Calculated properties

DFT (r2SCAN) predicts that the Σ5 (310)[001] symmetric tilt coincidence-site-lattice boundary in CsCl-type IrAl with Si occupying the Al site (solute on the most highly compressed Al site, 0.85 nm² of boundary per solute atom) (remark: not checked against measurements) has a segregation energy from a substitutional site in bulk IrAl (negative if bound) of -0.80 eV.